Simulation summary

an O vacancy with 2 N in place of 2 O beside it near the interface of amorphous SiO2 on amorphous InGaZnO4 (model 2), 2.3 Å into the amorphous InGaZnO4 from interface 1
functional: HSE06
remark: one site in one model; a metastable level; the glass itself may hold the carrier; the defect moves or rebonds away from this site; includes a wider rearrangement of the stack; an unsure charge correction; its depth differs with its charge; this method missed its lab check
(+2/+1) charge transition level above the a-InGaZnO4 VBM: 1.69 eV

Mg replacing Ga near the interface of an amorphous Al2O3 layer on amorphous InGaZnO4, 2.3 Å into the amorphous InGaZnO4 from interface 1
functional: HSE06
remark: one site in one model; a metastable level; this method missed its lab check
(0/-1) charge transition level above the a-InGaZnO4 VBM: 1.11 eV

near-interface oxygen vacancy in a-HfO2/a-InGaZnO4, 0.7 Å into the amorphous InGaZnO4 from interface 1, at a site bonded to 1 Hf + 1 In + 1 Zn
functional: TASK
remark: one site in one model; a metastable level in HSE06; the glass itself may hold the carrier; a nearby site is lower; a lower state of another sort isn't counted; the same calculation in HSE06 missed its lab check
(+1/0) charge transition level above the a-InGaZnO4 VBM: 1.54 eV